Crystal, Symmetry, Functional, Volume [Å³ per atom]
InGaZnO4 (indium gallium zinc oxide), "R3m, #160", RPBE, 13
Ba2ZrTiO6 (barium zirconium titanium oxide), "P4/mmm, #123", PBE, 14
VWC2 (vanadium tungsten carbide), "Pmm2, #25", revTPSS, 10
ordered Sn0.25Ge0.75, "P3m1, #156", LDA, 25